formula	case	method	remark	O 1s core-level binding energy (CLBE, from the surface's pre-adsorption vacuum level, aligned to one measured peak) [eV]	ΔE$_B$(O 1s) relative to the substrate line [eV]
amorphous SiO2 with 4.1 Si-CH3 per nm²	O atom (in OH; bonded to H, and to C of the surface; accepting an H bond from O, donating an H bond to O) of reacted H2O2 (split into OH (on Si) and CH4O (with CH3 from the slab, with no bond to the surface)), coverage 0.69 per nm²	HSE06 ΔSCF on r2SCAN+rVV10 geometries	its lab check passed, but had no case like this; one small patch, and a learned potential made the glass; other products may be lower	538.15	0.87